Simulation summary

compound; symmetry; system; theory; calculated band-gap energy [eV]
C2GeHf4P; P-6m2, no. 187; (11-20) facet, d_slab = 5.0 Å; HSE06; 0.00